Calculated properties

Within DFT-r2SCAN, Sc3Ru3Ga2B (space group P-62m) is found to have a n(Sc 3d) per atom summed over filled states of 1.9, an occupied Sc 3d band center relative to the Fermi level of -2.05 eV, a n(Ru 4d) per atom summed over filled states of 7.3, an occupied Ru 4d band center relative to the Fermi level of -2.18 eV, a n(Ga 4s) per atom summed over filled states of 1.2 and an occupied Ga 4s band center relative to the Fermi level of -6.64 eV. Within r2SCAN+rVV10, K3PaU2S6 (space group C2/m) is found to have an average volume per atom of 26.1 Å³/atom. InGa8 (space group I4/mmm) was studied in DFT-r2SCAN, where its ΔHf equals 0.14 eV atom⁻¹. Within DFT-r2SCAN, Ti2PdCu3Al2 (space group P-4m2) is found to have an electronic density of states at the Fermi level N(EF) of 0.30 per eV per atom.